DFT results

Q: What does r²SCAN+rVV10 give for ordered Hf₀.₇₅Zr₀.₂₅O₂ in Pmm2, No. 25 (biaxially strained by -1.5% in the (010) plane) (remark: doubtful)?
A: The orientationally averaged effective hole mass (harmonic average) is 1.890 m_0.

Q: What does rev-vdW-DF2 give for Sb2O3 in Fd-3m (+1% biaxial strain in the (001) plane, other dimensions held) (remark: doubtful)?
A: The orientationally averaged effective hole mass (harmonic average) is 2.190 m_0.

Q: What does r²SCAN give for Sc₂O₃ in R-3c, No. 167 (at 2 GPa)?
A: The orientationally averaged effective hole mass (harmonic average) is 1.358 m_0.

Q: What does rSCAN give for tetragonal HfO₂ (at 8 GPa)?
A: The orientationally averaged effective hole mass (harmonic average) is 0.975 m_0.

Q: What does r²SCAN give for thortveitite-type In₂Si₂O₇ (at the lattice parameters of Y₂Si₂O₇) (remark: doubtful)?
A: The orientationally averaged effective hole mass (harmonic average) is 4.319 m_0.

Task: estimate the GGA-PBEsol result for Pb5STe4 in R3m.
Answer: orientationally averaged effective hole mass (harmonic average) 0.654 m_0

Q: What does MS2 give for K₂Y₂S₃O in Pm, No. 6?
A: The orientationally averaged effective hole mass (harmonic average) is 0.722 m_0.

Q: What does GGA-PBEsol give for YLuAl₂O₆ in P-3m1, No. 164 (uniaxial [0001] strain of +3.6%, laterally clamped)?
A: The orientationally averaged effective hole mass (harmonic average) is 1.260 m_0, the strain energy is 12.18 meV/atom and the uniaxial normal stress (compression negative) is 9.553 GPa.